| Formula | System | Method | Remark | Initial-state O 1s core-level binding energy shift relative to the O average in the defect-free film [eV] | O 1s binding energy shift in the initial-state approximation, relative to the same atom without the defect [eV] |
|---|---|---|---|---|---|
| indium zinc oxide (amorphous, 1 In per 3 Zn) | O atom (bonded to 1 In and 3 Zn; 3.01 Å from the defect) at an O vacancy (charge 0; the missing O was bonded to 1 In and 3 Zn; nearest metals In at 1.7 Å, Zn at 1.8 Å, Zn at 1.9 Å, Zn at 2.3 Å and Zn at 3.4 Å) | r2SCAN meta-GGA | not checked against measurements; a learned potential made the glass; with the core hole its sign may differ | -0.03 | 0.00 |
| low-density a-InGaZnO₄ model with ρ = 5.53 g·cm⁻³ | O atom (bonded to 2 In and 1 Ga; 3.81 Å from the defect) at an O vacancy (charge 0; the missing O was bonded to 2 In and 1 Ga; nearest metals Ga at 1.8 Å, In at 1.8 Å, In at 2.7 Å, Ga at 2.9 Å and Zn at 3.3 Å) | r2SCAN meta-GGA | not checked against measurements; a learned potential made the glass; with the core hole its sign may differ | -0.61 | -0.10 |
| In-Ga-Zn oxide (amorphous, 1:4:1 metal atomic ratio) | O atom (bonded to 3 Ga and 1 Zn; 3.07 Å from the defect) at interstitial H (charge -1; as a hydroxyl; nearest metals Ga at 2.4 Å, Zn at 2.5 Å, Zn at 2.5 Å, Ga at 2.8 Å and In at 3.0 Å) | r2SCAN meta-GGA | not checked against measurements; a learned potential made the glass; it may ionize in a larger cell; metals trap two of the electrons, and in HSE06 such forms are almost never as stable as charge +1; without the cell's charged background, about 0.2 eV higher per unit of positive charge; with the core hole its sign may differ | 0.34 | -0.06 |
| indium zinc oxide (amorphous, 1 In per 1 Zn) | O atom (bonded to 1 In and 3 Zn; 3.35 Å from the defect) at an O vacancy (charge 0; the missing O was bonded to 2 In and 3 Zn; nearest metals Zn at 1.7 Å, In at 2.0 Å, Zn at 2.2 Å, Zn at 2.6 Å and In at 2.6 Å) | r2SCAN meta-GGA | not checked against measurements; a learned potential made the glass; with the core hole its sign may differ | -0.01 | 0.15 |
| indium zinc oxide (amorphous, 1 In per 2 Zn) | O atom (bonded to 2 In and 1 Zn; 3.52 Å from the defect) at an O vacancy holding two H (charge 0; as two H on metals; the missing O was bonded to 2 In and 2 Zn; nearest metals Zn at 1.9 Å, In at 2.1 Å, In at 2.2 Å, Zn at 3.0 Å and Zn at 3.3 Å) | r2SCAN meta-GGA | not checked against measurements; a learned potential made the glass; with the core hole its sign may differ | -0.43 | -0.09 |
| In-Ga-Zn oxide (amorphous, 2:1:2 metal atomic ratio) | O atom (bonded to 2 In and 1 Ga; to 2 In, 1 Ga and 1 Zn without the defect; 2.23 Å from the defect) at an O vacancy holding two H (charge 0; as two H on metals; the missing O was bonded to 2 In, 1 Ga and 1 Zn; nearest metals Zn at 1.9 Å, In at 2.2 Å, Ga at 2.3 Å, In at 2.6 Å and Zn at 3.1 Å) | r2SCAN meta-GGA | not checked against measurements; a learned potential made the glass; includes a lasting rearrangement of the glass; with the core hole its sign may differ | 0.03 | 0.34 |
| In-Ga-Zn oxide (amorphous, 1:1:4 metal atomic ratio) | O atom (bonded to 1 In and 3 Zn; 2.78 Å from the defect) at an O vacancy (charge +2; the missing O was bonded to 1 In and 3 Zn; nearest metals Zn at 1.9 Å, Zn at 2.1 Å, In at 2.2 Å, Zn at 2.5 Å and Zn at 3.6 Å) | r2SCAN meta-GGA | not checked against measurements; a learned potential made the glass; without the cell's charged background, about 0.2 eV higher per unit of positive charge; with the core hole its sign may differ | 0.55 | 0.50 |
| In-Ga-Zn oxide (amorphous, 5:1:3 metal atomic ratio) | O atom (bonded to 3 In; to 3 In and 1 Ga without the defect; 3.22 Å from the defect) at an O vacancy holding two H (charge +2; as one H on metal and a hydroxyl; the missing O was bonded to 3 In and 1 Zn; nearest metals In at 2.1 Å, In at 2.1 Å, In at 2.6 Å, Zn at 2.7 Å and In at 3.6 Å) | r2SCAN meta-GGA | not checked against measurements; a learned potential made the glass; includes a lasting rearrangement of the glass; without the cell's charged background, about 0.2 eV higher per unit of positive charge; with the core hole its sign may differ | 0.04 | 0.07 |
| In-Ga-Zn oxide (amorphous, 5:1:6 metal atomic ratio) | O atom (bonded to 2 In and 1 Zn; 2.64 Å from the defect) at an O vacancy (charge 0; the missing O was bonded to 2 In and 2 Zn; nearest metals In at 1.6 Å, Zn at 1.8 Å, Zn at 2.1 Å, In at 2.3 Å and Ga at 3.7 Å) | r2SCAN meta-GGA | not checked against measurements; a learned potential made the glass; with the core hole its sign may differ | -0.16 | 0.21 |
| In-Ga-Zn oxide (amorphous, 2:2:1 metal atomic ratio) | O atom (bonded to 1 In and 3 Ga; to 3 Ga without the defect; 3.69 Å from the defect) at interstitial H (charge -1; as H on metal; nearest metals Ga at 1.6 Å, In at 1.9 Å, Ga at 2.7 Å, Zn at 3.1 Å and Ga at 3.2 Å) | r2SCAN meta-GGA | not checked against measurements; a learned potential made the glass; usually not the lowest form at this charge; without the cell's charged background, about 0.2 eV higher per unit of positive charge; with the core hole its sign may differ | -0.31 | -0.09 |
| In-Ga-Zn oxide (amorphous, 1:3:6 metal atomic ratio) | O atom (bonded to 2 Ga and 2 Zn; 2.60 Å from the defect) at an O vacancy holding two H (charge +2; as one H on metal and a hydroxyl; the missing O was bonded to 1 Ga and 3 Zn; nearest metals Ga at 1.7 Å, Zn at 2.0 Å, Zn at 2.1 Å, Zn at 2.4 Å and Ga at 3.3 Å) | r2SCAN meta-GGA | not checked against measurements; a learned potential made the glass; includes a lasting rearrangement of the glass; without the cell's charged background, about 0.2 eV higher per unit of positive charge; with the core hole its sign may differ | 0.31 | 0.07 |
| In-Ga-Zn oxide (amorphous, 1:2:1 metal atomic ratio) | O atom (bonded to 2 In and 1 Ga; 3.74 Å from the defect) at an O vacancy (charge 0; the missing O was bonded to 1 In and 2 Ga; nearest metals Ga at 1.4 Å, In at 1.7 Å, Ga at 2.9 Å, Zn at 3.3 Å and Ga at 3.4 Å) | r2SCAN meta-GGA | not checked against measurements; a learned potential made the glass; with the core hole its sign may differ | -0.29 | -0.23 |
| indium gallium oxide (amorphous, 3 In per 1 Ga) | O atom (bonded to 4 In; 3.74 Å from the defect) at an O vacancy holding two H (charge 0; as two H on metals; the missing O was bonded to 3 In; nearest metals In at 1.9 Å, In at 2.1 Å, In at 2.1 Å, In at 3.7 Å and In at 3.7 Å) | r2SCAN meta-GGA | not checked against measurements; a learned potential made the glass; with the core hole its sign may differ | 0.02 | -0.09 |